First-principles data

## H substituting for O in a TaN(001)/monoclinic HfO2(001)/TaN(001) stack, 2.3 angstrom from the electrode's outer atomic plane at interface no. 1, bonding partners 2 Hf and 1 Ta, 7.5×10¹³ per square centimetre
DFT (r2SCAN) results
remark: one site in one model; the defect moves or rebonds away from this site
Bader charge transfer from defect to electrode, in electrons gained by the electrode: 0.73
nearest-neighbour distance of the H atom (H–Ta): 1.9 angstrom
Q_Bader(H): -0.60 e

## gas-phase oxidative addition WCp2 + H2 → WH2Cp2
ωB97M-V//ωB97X-D3(BJ) results
remark: spin-contaminated
Eckart tunneling correction factor for the highest transition state on the singlet pathway at 100 °C: 1.1
Eckart tunneling correction factor for the highest transition state on the singlet pathway at 200 °C: 1.1
Eckart tunneling correction factor for the highest transition state on the singlet pathway at 300 °C: 1
Eckart tunneling correction factor for the highest transition state on the singlet pathway at 400 °C: 1

## vitreous MgAl2O4, reaction Al-O + H2O → Al-OH + H-O of one molecule with one Al-O bond, at one 1.91 Å bond picked as typical, with the attacked Al bonded to 6 O, and the leaving O to 3 Al and 1 Mg at angles of 91°, 95° and 166° to the bond, with the molecule beside it, before it reacts
r2SCAN+rVV10 results
remark: a learned potential made the glass; other bonds change too
Al(attacked)–O(leaving) distance: 1.87 angstrom
distance between the attacked Al and the O of the molecule: 4.04 angstrom
distance between the O of the molecule and the transferred H: 1.01 angstrom
distance d(O–H) between the leaving and transferred atoms: 3.55 angstrom

## low-cristobalite SiO2 (101) facet terminated by single silanols at 4.9/nm², Hf atom (in C9H17HfN2O3; bonded to 2 N and 5 C, and to O of the surface) of the adsorbed product of the step O-Hf(C5H5)(NMe2)2* + O3 → O-Hf(C5H5)(NMe2)(NMeCH2-OOOH)* (earlier: HfCp(NMe2)3 binds at O-H and loses NMe2 as HNMe2), areal coverage of 0.61 per square nanometer
PBEsol ΔSCF on r2SCAN+rVV10 geometries results
remark: its lab check passed, but had no case like this; its calibration, in a metal, may not carry over; the product may have lower forms; less sure for a transition metal in a compound
hafnium 4f7/2 ionisation energy referred to the adsorbate-free surface's vacuum level after calibration against a single measured line: 21.32 eV